crystal & symmetry & case & method & remark & net spin moment of the cell [μB] & largest spin moment on one atom [μB] \\
\hline
HfZrS$_2$Se$_2$ & P3m1, trigonal & point defect $\mathrm{As_{S}}$ (next to 3 Hf), 1 of 8 replaced & DFT-HSE06 & doubtful & 0.000 & 0.000 \\